First-principles data

tetragonal ordered Sc0.5Al0.5N in P4/mmm, +2.4% biaxial strain in the (001) plane / PBEsol (remark: without LO-TO splitting) / highest phonon wavenumber at q = 0 (without LO–TO splitting) 648 cm⁻¹
cubic Ag1 Li1 S1 in F-43m / AM05 (remark: without LO-TO splitting) / highest phonon wavenumber at q = 0 (without LO–TO splitting) 270 cm⁻¹
tetragonal Cd5 Cu1 in P4/mmm, on the lattice of Au5Cu / PET-MAD-S 1.6 (machine-learned potential) (remark: without LO-TO splitting) / highest phonon wavenumber at q = 0 (without LO–TO splitting) 210 cm⁻¹
rhombohedral F6 Ga1 V1 in R-3 / PBEsol (remark: without LO-TO splitting) / highest phonon wavenumber at q = 0 (without LO–TO splitting) 627 cm⁻¹